First-principles data

calcium titanium oxide (Ca3Ti2O7) in Cmc2_1, #36 by HSEsol => net spin moment 0.00 μ_B/atom
La2RuAu intermetallic in Amm2, #38 by r²SCAN => net spin moment 0.00 μ_B/atom
strontium mercury chloride (SrHgCl4) in I4_1/a, #88 by r²SCAN => net spin moment 0.00 μ_B/atom
PdSb2 in Pa-3 by r²SCAN => net spin moment 0.00 μ_B/atom
zinc aluminum sulfide (Zn2Al2S5) in P2_1, #4 by r2SCANh => net spin moment 0.00 μ_B/atom
Sc2MgGa2 intermetallic in P4/mbm, #127 by r²SCAN => net spin moment 0.00 μ_B/atom
CaBi intermetallic in P6_3/mmc, #194 by r2SCAN+rVV10 => net spin moment 0.00 μ_B/atom
Sc2Cu3 intermetallic in I4/mmm, #139 by r²SCAN => net spin moment 0.00 μ_B/atom
Ti3MnCo4 intermetallic in Im-3m, #229 by r²SCAN => net spin moment 0.84 μ_B/atom
calcium osmium silicide (CaOsSi2) in P2_1/m, #11 by r²SCAN => net spin moment 0.00 μ_B/atom
zirconium iron telluride (Zr6FeTe2) in P-62m, #189 by r²SCAN (remark: the magnetic order is undecided) => net spin moment 0.15 μ_B/atom
CsAgSn3 in I4mm by r2SCAN+rVV10 => net spin moment 0.00 μ_B/atom
Cu3NiO9P2 in P2_1/c, #14 by r2SCAN+U => net spin moment 0.00 μ_B/atom
Co2CrAl in Fm-3m by r²SCAN => net spin moment 0.75 μ_B/atom; vs experiment: saturation moment per atom = 0.325 μB (low temperature compared to Tc, SQUID magnetometry)
YSc2S4 in Cmmm by r²SCAN => net spin moment 0.00 μ_B/atom
calcium cobalt boride (CaCoB) in P4/nmm, #129 by r2SCAN+rVV10 => net spin moment 0.00 μ_B/atom
yttrium indium oxide (Y4In2O) in I4/mmm, #139 by r²SCAN => net spin moment 0.00 μ_B/atom
cerium zinc arsenide (Ce2ZnAs4) in P-4m2, #115 by r2SCAN+rVV10 (remark: the magnetic order is undecided) => net spin moment 0.00 μ_B/atom
calcium tin selenide (CaSnSe2) in P4/mmm, #123 by r2SCAN+rVV10 => net spin moment 0.00 μ_B/atom
MgZrGa2 intermetallic in P4/mmm, #123 by r²SCAN => net spin moment 0.00 μ_B/atom
lanthanum tungsten nitride (La2WN3) in Immm, #71 by r²SCAN => net spin moment 0.00 μ_B/atom
thallium iron molybdenum oxide (TlFeMo2O8) in Pnma, #62 by r2SCAN+U => net spin moment 0.00 μ_B/atom
bismuth nickel oxide (Bi2NiO6) in P4_2/mnm, #136 by HSE06 => net spin moment 0.00 μ_B/atom
Mg3Pd4Bi intermetallic in R-3m, #166 by r²SCAN => net spin moment 0.00 μ_B/atom